According to TASK, BaSrLa4Ca2O10 in I422 has an electron effective mass of 0.84 mₑ.

According to r²SCAN+rVV10, Ba2ZrPbO6 in Fm-3m, #225 has an electron effective mass of 0.38 mₑ.

At the r²SCAN+SOC level, Sr2YAgTe4 in P2/m shows an electron effective mass of 0.39 mₑ.

At the HSE06+D3(BJ) level, In6Te3Se2S in P1, #1 (remark: doubtful: it relaxed to a cell whose proportions differ from the given one's by over 8%) shows an electron effective mass of 0.18 mₑ.

At the MS-B86bl level, LiCaAs in P4/nmm shows an electron effective mass of 0.22 mₑ.

At the r2SCAN meta-GGA level, LiTlBr2 in Cmcm, #63 shows an electron effective mass of 0.53 mₑ.

At the r2SCAN meta-GGA level, Ba4SbBiO in I4mm shows an electron effective mass of 0.23 mₑ.

According to r2SCAN meta-GGA, LiCuTe in F-43m, #216 has an electron effective mass of 0.17 mₑ.

At the DFT (PBEsol) level, BeZnHgTe3 in Cc, #9 shows an electron effective mass of 0.10 mₑ.

According to r2SCAN meta-GGA, Ti2Pt2GePb in R3m has an electron effective mass of 1.75 mₑ.

According to DFT-LDA, AuRhO2 in P63/mmc, #194 has an electron effective mass of 0.53 mₑ.

According to WC, Ba2HfSe4 in I4/mmm, #139 has an electron effective mass of 0.19 mₑ.

According to r2SCAN meta-GGA, YNbO4 in P2/c, #13 has an electron effective mass of 1.99 mₑ.

According to optB88-vdW, Cs2Rb2CdP2 in R-3m, #166 has an electron effective mass of 0.28 mₑ.

At the MS1 level, NaGaS2 in I4/mcm shows an electron effective mass of 0.27 mₑ.

At the DFT (PBEsol) level, CaMgSe2 in Cmcm shows an electron effective mass of 0.23 mₑ.

At the HSE06 hybrid DFT level, Li2MgGeS2Se2 in C2 (remark: doubtful) shows an electron effective mass of 0.31 mₑ.

According to LMBJ, KHgF in P4/nmm, #129 has an electron effective mass of 0.40 mₑ.

At the mBJ level, PbSi4C5 in I-4m2, #119 shows an electron effective mass of 0.36 mₑ.

According to HSE06 hybrid DFT, Li2HgSiTe4 in I-42m has an electron effective mass of 0.16 mₑ.

At the DFT (PBEsol) level, chalcopyrite BeGeN2 (remark: doubtful) shows an electron effective mass of 0.37 mₑ.

At the r2SCAN meta-GGA level, LaAgSSe in R-3m shows an electron effective mass of 0.47 mₑ.

At the r2SCAN meta-GGA level, HgCd2S2Se in I-4m2, #119 shows an electron effective mass of 0.08 mₑ.

At the TM level, KLiCdTe2 in P3m1, #156 shows an electron effective mass of 0.15 mₑ.

At the r2SCAN meta-GGA level, NaAlS2 in C2/c, #15 shows an electron effective mass of 0.30 mₑ.

According to revTPSS, ZrSiC2 in P3m1, #156 has an electron effective mass of 0.26 mₑ.

At the r²SCAN+D3(BJ)-ATM level, K3AuC4N4 in R3c, #161 shows an electron effective mass of 4.07 mₑ.

According to optB88-vdW, CdInGaSiO6 in R3 has an electron effective mass of 0.20 mₑ.

According to r2SCAN meta-GGA, Sc2SiGeO7 in Cm, #8 has an electron effective mass of 2.17 mₑ.

At the r²SCAN+D3(BJ) level, TiZr2S6 in C2/m, #12 (remark: doubtful) shows an electron effective mass of 0.78 mₑ.

According to HSE06 hybrid DFT, MgIn2Te4 in P-42m, #111 has an electron effective mass of 0.15 mₑ.

At the HSE06 hybrid DFT level, InGa3P3Sb in R3m, #160 shows an electron effective mass of 0.09 mₑ.